{"formula": "Ni5Pd7", "sg": "No. 12", "xc": "r²SCAN", "unscreened plasma frequency [eV]": 5.40, "rms band velocity at the Fermi level [×10⁵ m/s]": 4.39, "bulk resistivity × electron mean free path [×10⁻¹⁶ Ω m²]": 9.83, "lowest plasma frequency ω_p [eV]": 4.96, "ħω_p (max) [eV]": 6.13, "resistivity–mean free path product along the best axis [×10⁻¹⁶ Ω m²]": 7.17}
{"formula": "Sr3Ag2Sn4", "sg": "No. 12", "xc": "r²SCAN", "average interband ε₂ between 800 and 2500 nm": 16}
{"formula": "La2MnRh3P4", "sg": "No. 115", "xc": "r²SCAN", "ΔH_f [eV/atom]": -1.19}
{"formula": "Mg4NF5", "sg": "No. 12", "xc": "r²SCAN", "electron m* at 15° relative to the c axis [mₑ]": 0.44, "effective electron mass in the b direction [mₑ]": 0.48, "m_e* at 15° from the (100) plane normal [mₑ]": 0.51}
{"formula": "BaPt2Ge2", "sg": "No. 63", "xc": "r²SCAN", "N_5d(E_F) of Ba in states/(eV·Ba atom)": 0.19, "N_5d(E_F) of Pt in states/(eV·Pt atom)": 0.17, "N_4s(E_F) of Ge in states/(eV·Ge atom)": 0.048, "N_4p(E_F) of Ge in states/(eV·Ge atom)": 0.29}
{"formula": "La3Pd4In7", "sg": "No. 12", "xc": "r²SCAN", "G-modulus [GPa]": 24.7, "Young's modulus [GPa]": 67.4, "Poisson ratio (ν)": 0.36, "ρ [g/cc]": 8.39, "B [GPa]": 82.0, "universal anisotropy index A^U": 0.66}
{"formula": "Eu2(CO3)3", "sg": "C2", "xc": "r²SCAN", "second-order elastic constant C44 [GPa]": 14.4, "second-order elastic constant C55 [GPa]": 48.6, "second-order elastic constant C66 [GPa]": 17.1, "second-order elastic constant C15 [GPa]": 6.7, "second-order elastic constant C25 [GPa]": 0.8, "second-order elastic constant C35 [GPa]": -1.0}
{"formula": "ScRh4Al3", "sg": "No. 123", "xc": "r²SCAN", "nearest-neighbour bond length d(Rh–Al) [Å]": 2.59, "nearest-neighbour bond length d(Sc–Rh) [Å]": 2.67}
{"formula": "MgPd4Zn2Ge", "sg": "No. 123", "xc": "r²SCAN", "bulk elastic modulus [GPa]": 140}
{"formula": "BaPd8As4", "sg": "No. 87", "xc": "r²SCAN", "unscreened Drude plasma energy [eV]": 3.32, "lowest bulk plasmon energy [eV]": 20.78, "LSPR quality factor −ε′/ε″ (λ = 633 nm)": 0.46, "percentage of solar radiation absorbed by an opaque slab [%]": 41, "daylight transmission at 10 nm thickness [%]": 36, "width of the energy range where the principal components of Re ε differ in sign [eV]": 0.00}
{"formula": "Sr4NiTaO8", "sg": "No. 65", "xc": "r²SCAN+U", "mean Ni spin magnetic moment including the spin polarization it induces [μ_B]": 1}
{"formula": "C2H5Cu2N5O5S", "sg": "No. 14", "xc": "HSE", "computed E_g [eV]": 3.26}
{"formula": "CsTiSe2", "sg": "No. 15", "xc": "r²SCAN+rVV10", "conduction-band density-of-states effective mass [mₑ]": 5.8, "effective density of states in the conduction band at 300 K [cm⁻³]": 3.5e+20, "energy separation to the next conduction band of the same spin [eV]": 0.14, "valence-band hole effective mass [mₑ]": 6.6, "DOS effective mass m*_DOS (holes) [mₑ]": 13, "effective density of states at the valence band edge at 300 K [cm⁻³]": 1.2e+21}
{"formula": "Li2TlAsBr6", "sg": "R-3", "xc": "r²SCAN+rVV10", "atomic volume [Å^3/atom]": 29.9}
{"formula": "AgCu2TaSe4", "sg": "No. 111", "xc": "r²SCAN+rVV10", "second-order elastic constant C11 [GPa]": 75.8, "second-order elastic constant C12 [GPa]": 17.4, "second-order elastic constant C13 [GPa]": 14.7, "second-order elastic constant C33 [GPa]": 65.0, "second-order elastic constant C44 [GPa]": 11.1, "second-order elastic constant C66 [GPa]": 20.4}
{"formula": "Ba3Ga2Ge2", "sg": "No. 71", "xc": "r²SCAN", "atomic volume [Å^3/atom]": 31.2}